Computed values

* amorphous SiO2 with 4.1 OH per nm², reaction Ru(tmm)(CO)3 → Ru(tmm)(CO)2* + CO (Ru(tmm)(CO)3 = tricarbonyl(trimethylenemethane)ruthenium) at a full inhibitor layer of tris(dimethylamino)(methyl)silane (bound by SiMe(NMe2)3 + H* → SiC5H15N2* + C2H7N; 1.4 per nm²), 1.45 nm² cell: r2SCAN+rVV10 (remark: one patch of a glass that a learned potential made; the slab has a lower form) Bader charge of the reacting O atom at the transition state -1.67 e, Bader charge of the reacting Ru atom at the transition state 0.84 e, Bader charge of the reacting C atom at the transition state 1.17 e